Formula; Symmetry; Case; Theory; Remark; Result
gas-phase dissociative ionization e⁻ + SiCl2(OSiMe3) → SiCl2⁺ + OSiMe3 + 2 e⁻; -; -; ωB97M-V//ωB97X-D3(BJ); not checked against measurements; thermochemical threshold Eth(0 K) 13.34 eV
surface reaction MoCl₄_ads → MoCl₃_ads + Cl_ads on single-crystal Mo(321); -; -; harmonic transition-state theory on optB88-vdW//rev-vdW-DF2; "the same calculation in rev-vdW-DF2 missed its lab check on barriers; it probably has a faster way to split; a reactant or product has no intact minimum; further bonds break past the saddle"; "lg(k_fwd/s⁻¹) at 200 °C 11.7; lg(k_fwd/s⁻¹) at 300 °C 11.8; lg(k_fwd/s⁻¹) at 400 °C 11.9; log10 of the fraction of gas-phase collisions with the surface that lead to reaction at 300 °C 0.0"
reaction Ta(CH₃)₃Cl* + Al(CH₃)₂Cl₂* → Ta(CH₃)₄Cl* + Al(CH₃)Cl₂* on the Al-terminated Al₃Ta(110) surface; -; -; RPBE//rev-vdW-DF2; this method puts whole depositions too far uphill; surface reaction energy ΔE, each adsorbate in its own cell 0.87 eV
LuNiGa₄; Cmcm; at the r2SCAN equilibrium geometry, lattice constants ordered a < c < b; r2SCAN+SOC; -; ⟨vF⟩ 7.71 ×10⁵ m/s
amorphous In-Zn oxide (In:Zn = 1:3); -; "Zn atom (bonded to 4 O; 3.79 Å from the defect) at interstitial H (charge -1; as a hydroxyl; nearest metals Zn at 2.2 Å, Zn at 2.3 Å, In at 2.5 Å, In at 2.6 Å and In at 2.6 Å)"; LAK on r2SCAN geometries; "such values missed their lab check; a learned potential made the glass; it may ionize in a larger cell; metals trap two of the electrons, and in HSE06 such forms are almost never as stable as charge +1; includes a lasting rearrangement of the glass"; ⁶⁷Zn quadrupole coupling constant (C_Q) 22.6 MHz
zinc-blende gallium monoarsenide; F4̄3m; substitutional P impurity at the Ga site (P_Ga), total magnetic moment 0 μB for q = +2 and 1 μB for q = +1; DFT-HSE06; -; "generalized coordinate change ΔQ, charge states +2/+1 2.10 amu^½ Å; largest shift in atomic position between the relaxed +2 and +1 charge states 0.10 angstrom"
N DB (backed by 2 Ga + 1 Al) near the Al₂O₃/Al₀.₂₅Ga₀.₇₅N(0001) interface; -; 1.1 Å into the Al0.25Ga0.75N from interface 2, the N face, (000-1), of Al0.25Ga0.75N against Al2O3, total charge 0, reaction: N• + H2 → N-H + H; RPBE; "one path at one site in one model; a doubtful saddle; no saddle lies above both ends; not checked against measurements"; reverse energy barrier 0.61 eV
gaseous TiBr2; -; name: titanium dibromide; ωB97M-V//ωB97X-D3(BJ); the singlet is spin-contaminated, so the true gap is probably about twice this; singlet–triplet splitting ΔEST (singlet minus triplet, no ZPE) 0.36 eV
surface reaction CH₂CO_ads → CH₂C_ads + O_ads on single-crystal Ru(101̄1); -; -; harmonic transition-state theory on r2SCAN+rVV10//rev-vdW-DF2; the same calculation in rev-vdW-DF2 missed its lab check on barriers; "lg(k_fwd/s⁻¹) at 200 °C 4.8; lg(k_fwd/s⁻¹) at 300 °C 6.3; lg(k_fwd/s⁻¹) at 400 °C 7.3; log10 of the backward rate constant in site⁻¹ s⁻¹ at 300 °C and unit coverages -2.6; log10 of the fraction of gas-phase collisions with the surface that lead to reaction at 300 °C 0.0"
low-density amorphous SiO₂; -; one H2O molecule, at the bottleneck in one periodic cell, closest contact 2.51 Å between H of the gas and O of the glass, opening centred 3.04 Å from the nearest atom of the undisturbed structure; r2SCAN on r2SCAN+rVV10 geometries; "not checked against measurements; the glass is a bond-switching model; one of the path's saddles is unconfirmed, so the barrier may be too low; a lower path may be missing"; "percolation barrier for permeation through the glass, measured from the free gas -0.17 eV; diffusion activation energy ED (maximum along the most favourable pathway through the glass, measured from the most stable site) 0.22 eV"
adsorbed SiCl₄ on W(110); -; -; r2SCAN+rVV10//rev-vdW-DF2; the same calculation in rev-vdW-DF2 missed its lab check; "energy of adsorption (negative = exothermic) -0.74 eV; formation energy (gas-phase references: HCl, SiH₄, H₂) -4.06 eV"
a Si vacancy near the interface of pseudomorphic Si0.75Ge0.25 on Si(001); -; 2.0 Å into the Si from interface 1, at a site bonded to 4 Si; DFT-HSE06; one site in one model; "net magnetic moment (spin only) in charge state +2 0.00 μ_B; shortest distance between Si atoms on opposite sides of the vacancy, charge state +2 3.75 angstrom"
amorphous Si3N4 with 4.3 NH2 and 4.3 NH per nm²; -; "reaction N-H* + Ru(EtCp)(dmpd) → N-Ru(dmpd)* + EtCpH (Ru(EtCp)(dmpd) = (2,4-dimethylpentadienyl)(ethylcyclopentadienyl)ruthenium) at a full inhibitor layer of acetic acid (bound by AcOH + NH2* → C2H3O2* + NH3; 4.3 per nm²), 1.16 nm² cell, gas at 10 Pa"; transition-state theory on rev-vdW-DF2//r2SCAN+rVV10; "not checked against measurements; a spectator ligand has slipped on or left its metal; its edge-sharing tetrahedra may be unusually reactive; one patch of a glass that a learned potential made; the slab has a lower form; with estimated vibrations"; log10[k(250 °C)/s⁻¹] for the adsorbed precursor state reacting -20.0
the aqueous cleavage of the Al-N bond of Al(OH)2(H2O)-NHAl(OH)2(H2O) (a cluster model of AlN) by H3PO4; -; 3 further explicit waters, etchant at 1 mol/L, a path on which the metal first binds the new group; LC-ωPBE-D3(BJ)/SMD//B3LYP-D4; "this method missed its lab check; the change with temperature is unreliable; the metal has fewer neighbors than in many solids, so may react far more easily than its film; the metal may hold too few waters; ωB97M-V's barriers on metals are below measured ones; forms with a further bridge, which can be much lower, were left out"; "log10 of the Eyring rate constant per bond (s⁻¹) at 80 °C and 1 M etchant 4.5; log10 of the Eyring rate constant per bond (s⁻¹) at 160 °C and 1 M etchant 6.3"
aqueous half-reaction [Cu(OH)3(H2O)]⁻ + H⁺ + e⁻ ⇌ [Cu(OH)2]⁻ + 2 H2O; -; -; r2SCAN-D4/SMD//B3LYP-D4 with no outer waters; "the same calculation in ωB97M-V/SMD missed its lab check; the method's mean absolute error on like measurements is 0.26 V"; standard electrode potential vs SHE 0.77 V
reaction H₂O₂ + [B(OH)₄]⁻ → H₂O + [B(OH)₃(OOH)]⁻ in aqueous solution; -; 1 M undissociated species in pure water, implicit solvent only; PBE0-D3(BJ)/SMD//B3LYP-D4; checked against only a few measurements; free-energy change ΔG from reactants to products at 25 °C -12.1 kJ mol⁻¹